Simulation summary

- gallium arsenide (F-43m), Li interstitial at the As core of the perfect 60° dislocation, Burgers vector 1/2⟨110⟩, line along ⟨110⟩, glide plane (111), core structure: glide set, with a 5/7 ring and a single period, one defect per 16.0 Å of line: r²SCAN distance between Li and its closest neighboring atom at the core, charge +1 2.55 Å, Löwdin atomic charge of Li at the dislocation core (defect charge state +1) 0.73 e, core-centre distance of the minimum-energy site, charge +1 1.3 Å, excess Voronoi cell volume in the defect-free core at its preferred segregation site (charge state +1) 5.5 %